Calculations on NdAgCl4 (I41/a) with r2SCAN+rVV10 (on a learned potential's structures, which DFT didn't relax again where its forces were small, with any size correction from that potential's own relaxations) yield a migration energy for vacancy-mediated Cl diffusion along the most favorable pathway of 0.19 eV.